Calculated properties

1. L12 Al3Sc (space group Pm-3m), Au on Al's site: RPBE (remark: not checked against measurements) lowest principal value of the elastic dipole (positive if it expands the crystal) -0.8 eV, middle principal value of the elastic dipole (positive if it expands the crystal) 1.3 eV, highest principal value of the elastic dipole (positive if it expands the crystal) 1.3 eV
2. the gas-phase dissociative ionization e⁻ + HfCl2(OH)2 → HfCl(OH)2 + Cl⁺ + 2 e⁻: B2GP-PLYP-D3(BJ)//ωB97X-D3(BJ) (remark: not checked against measurements) thermochemical threshold energy at 0 K 18.22 eV
3. diamond cubic Si (space group Fd-3m), Ge on Si's site next to a vacancy of Si, charge +1, spin 1/2, about Cs symmetry, nucleus: Ge with 3 Si at 2.40 to 2.44 Å, part of the defect, 3.78 Å from the atom with the most spin: HSE06 (remark: sensitive to the k-mesh; the isotropic part lacks core polarization) isotropic ⁷³Ge hyperfine coupling a -28.2 MHz, axial ⁷³Ge hyperfine coupling b (A∥ = a + 2b) -2.50 MHz
4. bare TiSi₂(001) in the C54 phase, tetrakis(dimethylamido)hafnium adsorbed, surface cell area 1.57 nm²: r2SCAN+rVV10 (remark: not checked against measurements; the slab has a lower form) molecular adsorption energy (negative if bound) -3.48 eV